Simulation summary

| Formula | Space group | System | Theory | Remark | Result | lab value |
|---|---|---|---|---|---|---|
| TlBiTe₂(101̄7) surface | R3̄m | - | r2SCAN | - | surface energy 0.22 J/m² | - |
| Li₂PtH₆ | Fm3̄m | - | HSE06 | - | computed band gap 3.90 eV | - |
| PbI₂ | P3̄m1 | - | HSE06+D3 | - | formation energy -0.67 eV per atom | formation enthalpy = -175.5 kJ/mol, or -0.6063 eV/atom (trigonal, 298 K) |
| Pt₃Si | Pm3̄m | - | PBE | - | density 17.03 g/cm³; cohesive energy 5.61 eV/atom; states at Fermi level 0.37 per eV per atom | Pt3Si (phase not stated): density = 17.549 g/cm³ (X-ray) |
| ZnTe doped to 10^20.3 atoms/cm³ with copper and to 10^16 atoms/cm³ with chlorine (grown at 1000 °C, anion share 1) | - | - | r²SCAN | - | log10 of the holes per cm³ 20.30; acceptor level 0.0873 eV; log10 of the solubility per cm³ 20.68; supersaturation -0.236 eV | - |
| Rb₆Ba₃P₄S₁₆ | P4̄2m | site: Ba1 | r²SCAN+U ΔSCF | - | Stokes shift of Eu²⁺ 0.61 eV | - |
| YRu | Pm-3m | - | PBE | - | magnetic moment 0.00 μB per atom | - |
| Cs2YbI2Br2 | I4/mmm | (116) surface | r²SCAN+rVV10 | may be polar | surface energy 0.31 J/m² | - |